KRuBi2O6 (R3) / DFT (r2SCAN) (remark: doubtful: it includes the strain energy of another functional's geometry) / formation energy per atom: -1.29 eV atom⁻¹